Computed values

formula; symmetry; method; result
monoclinic Cl₈CsCu₂Tc; #12; r²SCAN+rVV10; magnetization M 0.3 Bohr magnetons per atom
tetragonal CaGe₂MgRu₂; #99; DFT-r2SCAN; "calcium electric field gradient (V_zz) -2.09 ×10²¹ V/m²; asymmetry parameter η of the Ca EFG tensor 0.00; absolute value of eQV_zz/h at the calcium nucleus 2.06 MHz; maximum calcium nuclear quadrupole resonance (NQR) frequency 0.441 MHz; magnesium electric field gradient (V_zz) -0.95 ×10²¹ V/m²; asymmetry parameter η of the Mg EFG tensor 0.00"
orthorhombic Cl₄KTl₃; #65; r²SCAN+rVV10; "calculated E_g^dir 2.72 eV; calculated band gap including spin-orbit coupling 2.41 eV"
orthorhombic AuGa₂Mg₅; #55; DFT-r2SCAN; incompressibility 54 GPa
Lu₂MnSe₄ spinel; -; r²SCAN+rVV10; incompressibility 63 GPa
tetragonal CuNRuSr₂; #123; DFT-r2SCAN; "reflectivity (450 nm) 53 %; reflectivity (550 nm) 50 %; reflectivity (633 nm) 50 %; reflectivity (650 nm) 51 %"
rhombohedral As₂Co₂O₈Ra; #148; r²SCAN+U; "O 2p PDOS per atom integrated over occupied states 5.1; occupied O 2p band centre relative to the VBM -3.39 eV"
EuBr2·H2O; Pnma; DFT-r2SCAN; magnetic polarization J 0.73 T
NaTl2MgBr5; Cmc21; r²SCAN+rVV10; volume per atom 30 Å^3/atom
tetragonal Mn₃Ni₁₂Zn; #123; DFT-r2SCAN; Zn atomic magnetic moment μ(Zn) -0.04 μ_B
orthorhombic Bi₂CuS₄; #62; r²SCAN+rVV10; N(E_F) 0.62 per eV per atom
tetragonal IrRuSi₂Sr; #119; DFT-r2SCAN; "C11 253 GPa; C12 93.1 GPa; C13 48.4 GPa; C33 105 GPa; C44 78.7 GPa; C66 122 GPa"
La3PdCu2In3; P-62m; DFT-r2SCAN; "imaginary dielectric function ε_2 (interband only) at 0.5 eV 49; imaginary dielectric function ε_2 (interband only) at 0.75 eV 35; imaginary dielectric function ε_2 (interband only) at 1 eV 32; imaginary dielectric function ε_2 (interband only) at 1.25 eV 28; imaginary dielectric function ε_2 (interband only) at 1.5 eV 24; imaginary dielectric function ε_2 (interband only) at 2 eV 23"
monoclinic C₁₄H₁₆N₂OS; #4; r²SCAN+rVV10; "average Bader volume per C atom 10.3 Å^3; average Bader volume per H atom 6.7 Å^3; average Bader volume per O atom 11.9 Å^3; average Bader volume per N atom 15.9 Å^3; average Bader volume per S atom 25.6 Å^3"
C14H11NO2S; P-1; r²SCAN+rVV10; volume per atom 10 Å^3/atom
orthorhombic Br₅GeK₂Li; #36; r²SCAN+rVV10; calculated E_g^dir 2.88 eV
monoclinic As₃BiP₂Y₆; #12; r²SCAN+rVV10; "C44 81.0 GPa; C55 47.5 GPa; C66 43.4 GPa; C15 17.9 GPa; C25 -8.8 GPa; C35 -7.9 GPa"
monoclinic C₄H₆N₆O₅; #4; r²SCAN+rVV10 shifted to the HSE06 gap; "energy at which direct absorption first reaches 1 per micrometre 3.35 eV; calculated excess of the optical onset over the energy gap 0.00 eV; energy at which direct absorption first reaches 10 per micrometre 3.38 eV; coefficient of direct absorption for 589 nm light 0.00 per μm; ideal solar cell efficiency for a 0.5 μm thick absorber with direct absorption only 1.9 %"
orthorhombic CoCrV₆; #65; DFT-r2SCAN; Curie-Weiss temperature θ_CW 11 K
hexagonal CuPb₃Zr₅; #193; DFT-r2SCAN; volume per atom 22 Å^3/atom
NaCd2PuO6; R3; r²SCAN+U; "O 2p PDOS per atom integrated over occupied states 4.8; occupied O 2p band centre relative to the VBM -1.98 eV"
Zr6Tl2H; Fm-3m; DFT-r2SCAN; "free-carrier plasma frequency 3.06 eV; RMS Fermi velocity 3.86 ×10⁵ m/s; λ × ρ_0 21.6 ×10⁻¹⁶ Ω m²"
rhombohedral zirconium (Zr); #166; DFT-r2SCAN; avg. Bader charge (Zr) 0.02 e
Ba2Rh3PdBi4; P-4m2; r²SCAN+rVV10; "bare conduction-electron plasma energy E_p 3.77 eV; minimum unscreened plasma energy over polarizations 2.34 eV; lowest plasmon frequency 10.75 eV; plasmonic FOM (−Re ε/Im ε) at 633 nm 0.37; opaque-surface solar absorptance α_sol 44 %; luminous transmittance of a 10 nm thick film 48 %"
monoclinic Au₆InZn₂; #12; DFT-r2SCAN; E_f -0.1 eV atom⁻¹
monoclinic Ir₂Sn₃; #15; DFT-r2SCAN; "imaginary dielectric function ε_2 (interband only) at 0.5 eV 19; imaginary dielectric function ε_2 (interband only) at 0.75 eV 24; imaginary dielectric function ε_2 (interband only) at 1 eV 25; imaginary dielectric function ε_2 (interband only) at 1.25 eV 18; imaginary dielectric function ε_2 (interband only) at 1.5 eV 20; imaginary dielectric function ε_2 (interband only) at 2 eV 16"
tetragonal Cu₄In; #87; DFT-r2SCAN; "lightness (L*) 80; a* coordinate in CIELAB color space 26; b* value 5; metric chroma C*_ab 27"
BaPbMgBr6; P-31c; r²SCAN+rVV10; "Ba 5p PDOS per atom integrated over occupied states 6.0; occupied Ba 5p band centre relative to the VBM -11.63 eV; Pb 6s PDOS per atom integrated over occupied states 2.0; occupied Pb 6s band centre relative to the VBM -6.09 eV; Pb 6p PDOS per atom integrated over occupied states 1.4; Br 4p PDOS per atom integrated over occupied states 5.6"
monoclinic Cl₂FHgRb; #11; r²SCAN+rVV10; "DOS effective mass m_d* of the conduction band 0.56 m_0; N_c at 300 K 1.1e+19 per cm³; energy of the next conduction band above the lowest one 0.83 eV; hole effective mass m_p* 3.9 m_0; valence-band density-of-states effective mass 7.3 m_0; N_v at 300 K 5e+20 per cm³"
orthorhombic LiPu₂RbSe₄; #63; DFT-HSE06; calculated energy band gap 1.7 eV
monoclinic LiSb₂Se₆Tl₃; #12; r²SCAN+rVV10; "volume-normalized absorption cross section of a small nanosphere in water (400–700 nm) 10 μm²/μm³; volume-normalized absorption cross section of a small nanosphere in water (700–1350 nm) 5.9 μm²/μm³"
rhombohedral Na₄O₈Pt₃; #166; r²SCAN+SOC; "valence-band spin splitting 0.00 meV; k-linear spin-splitting coefficient of the valence band 0.00 eV Å; conduction band spin-splitting energy 0.00 meV; linear spin-splitting coefficient of the conduction band 0.00 eV Å"